First-principles data

| Compound | Space group | Case | Method | Substitution energy [eV] |
|---|---|---|---|---|
| ThNi2B2C | I4/mmm, No. 139 | point defect Fe_{Ni}, 1/10 substitution | DFT (PBEsol) | 0.25 |
| ordered Ge1.5Si1.5N4 | Pm, No. 6 | point defect Ga_{Ge} (site 3 of 3), 1/6 substitution | PET-MAD-S 1.6 (machine-learned potential) | 0.68 |
| ordered BiSbSe0.5Te2.5 | Cm, No. 8 | point defect Sn_{Bi} (site 1 of 2), 1/6 substitution | PET-OMAD-S+D3(BJ) (machine-learned potential) | -0.13 |
| Li4NF | I41/a, No. 88 | point defect O_{N}, 1/8 substitution | MACE-MPA-0 (machine-learned potential) | -3.32 |